rocksalt TiN, +2% biaxial strain in the (110) plane by PET-OMAD-S (machine-learned potential) => lowest zone-center optical phonon frequency (negative if imaginary) 475.1 cm^-1
Ga2CO in R3m, rhombohedral by SevenNet-l3i5 (machine-learned potential) => lowest zone-center optical phonon frequency (negative if imaginary) 109.2 cm^-1
Ba2ZrTiO6 in P4/mmm, tetragonal by rigid-ion Morse (force field) => lowest zone-center optical phonon frequency (negative if imaginary) 104.4 cm^-1
Ga2TeSe in R3m, -1.5% biaxial strain in the (0001) plane by PBEsol+D3 => lowest zone-center optical phonon frequency (negative if imaginary) 49.57 cm^-1
CaSnF6 in R-3, rhombohedral by DFT (PBE) (remark: doubtful) => lowest zone-center optical phonon frequency (negative if imaginary) 46.11 cm^-1
cubic CaZrO3, at 1.5 GPa by DFT (PBEsol) => lowest zone-center optical phonon frequency (negative if imaginary) -182.7 cm^-1
Hf2Se3S3, sheet by MACE-MPA-0 (machine-learned potential) (remark: doubtful) => lowest zone-center optical phonon frequency (negative if imaginary) 42.40 cm^-1
Ga4PAs2Sb in Pmm2, orthorhombic by GFN1-xTB (tight binding) => lowest zone-center optical phonon frequency (negative if imaginary) 36.27 cm^-1
Hg3STe2 in I-4m2, tetragonal by Stillinger-Weber (force field) => lowest zone-center optical phonon frequency (negative if imaginary) 46.04 cm^-1
YSc2N3 in Immm, orthorhombic, +1% uniaxial strain along [100] by SevenNet-l3i5 (machine-learned potential) => lowest zone-center optical phonon frequency (negative if imaginary) 177.2 cm^-1
Al4NP2As in R3m by DFT (PBE) => lowest zone-center optical phonon frequency (negative if imaginary) 70.38 cm^-1
ScAu2CrO4 in P-3m1, trigonal by MACE-MPA-0 (machine-learned potential) => lowest zone-center optical phonon frequency (negative if imaginary) 59.81 cm^-1
CsGeCl3 in Pm-3m, cubic, on the lattice of CsGeBr3 by CHGNet 0.3.0 (machine-learned potential) => lowest zone-center optical phonon frequency (negative if imaginary) -194.2 cm^-1
TaPbSe2 in P-6m2, hexagonal, -3% uniaxial strain along [11-20] by DFT (PBEsol) => lowest zone-center optical phonon frequency (negative if imaginary) 20.21 cm^-1
Ba2SrZr3O9 in Cmmm, orthorhombic by SevenNet-0 (machine-learned potential) => lowest zone-center optical phonon frequency (negative if imaginary) -66.21 cm^-1
Pb2SnI6 in P-3m1, +3% biaxial strain in the (0001) plane by r2SCAN+rVV10 => lowest zone-center optical phonon frequency (negative if imaginary) 13.46 cm^-1
HfTiO4 in Pc, monoclinic, -0.8% biaxial strain in the (001) plane by PET-OMat-S (machine-learned potential) => lowest zone-center optical phonon frequency (negative if imaginary) 119.5 cm^-1
zinc-blende HgSe in F-43m, -1.2% biaxial strain in the (111) plane by PBEsol+D3(BJ)-ATM => lowest zone-center optical phonon frequency (negative if imaginary) 135.3 cm^-1
Hg2Zn2Se2TeS in P3m1, trigonal by DFT (PBEsol) => lowest zone-center optical phonon frequency (negative if imaginary) 19.54 cm^-1
In3GaSe4 in P3m1, trigonal, -1% biaxial strain in the (0001) plane by PBE+D3(BJ) => lowest zone-center optical phonon frequency (negative if imaginary) 17.71 cm^-1
OsIrGe in P4/nmm, tetragonal by SevenNet-l3i5 (machine-learned potential) => lowest zone-center optical phonon frequency (negative if imaginary) 42.34 cm^-1
CuPt-ordered InGaSb2 by DFT (r2SCAN) => lowest zone-center optical phonon frequency (negative if imaginary) 38.67 cm^-1
CuCdS2 in C2/m, monoclinic by PET-OMAD-S (machine-learned potential) => lowest zone-center optical phonon frequency (negative if imaginary) 70.61 cm^-1
hcp Ni in P63/mmc, hexagonal, -2.4% biaxial strain in the (11-20) plane by ADP (force field) => lowest zone-center optical phonon frequency (negative if imaginary) 136.0 cm^-1
2H-SiC in P63mc by DFT (PBEsol) => lowest zone-center optical phonon frequency (negative if imaginary) 252.1 cm^-1
fluorite-type LuH2 in Fm-3m, -1% biaxial strain in the (111) plane by DFT (PBE) => lowest zone-center optical phonon frequency (negative if imaginary) 951.5 cm^-1
BiTeI, free-standing 2D crystal, +2% biaxial strain in its plane by PBE+rVV10L => lowest zone-center optical phonon frequency (negative if imaginary) 60.66 cm^-1
InGaSe2 in P63mc, hexagonal by SevenNet-l3i5+D3(BJ) (machine-learned potential) => lowest zone-center optical phonon frequency (negative if imaginary) 16.96 cm^-1
CoSe in P63/mmc, hexagonal, -2.4% uniaxial strain along [0001] by DFT (r2SCAN) => lowest zone-center optical phonon frequency (negative if imaginary) 93.39 cm^-1
TiSi in Cmmm, at 2.5 GPa by DFT (LDA) => lowest zone-center optical phonon frequency (negative if imaginary) 148.1 cm^-1
Cs3AuTe in P63/mmc, hexagonal by PET-OMAD-S (machine-learned potential) => lowest zone-center optical phonon frequency (negative if imaginary) -27.40 cm^-1
BaMgIrO4 in I4mm by MACE-MPA-0 (machine-learned potential) => lowest zone-center optical phonon frequency (negative if imaginary) -176.3 cm^-1